{"compound": "EuAlSn", "space_group": "No. 194", "system": "Mössbauer hyperfine parameters of 151Eu", "method": "DFT-r2SCAN", "mean isomer shift against EuF3 [mm/s]": -10.3}